Crystal  Symmetry  Case  Theory  Remark  Binding energy of interstitial carbon to the vacancy excluding ZPE (positive for attraction) [eV]  Binding energy Eb between the vacancy and the C interstitial (zero-point vibrations included, positive if binding is favourable) [eV]
TiRu  Pm-3m, no. 221  C bound to the Ti vacancy, C coordinated by 4 Ru and 1 Ti  r2SCAN meta-GGA  not checked against measurements  0.39  0.43
Ta2N  P-31m  C trapped at a vacancy of Ta, C next to 5 Ta, host N displaced off the lattice sites  r2SCAN meta-GGA  not checked against measurements; the lowest interstitial has a host atom off its site, which may take a high barrier to reach; in the undisturbed crystal it would dissolve less, bind to vacancies more strongly and perhaps move faster  0.18  0.19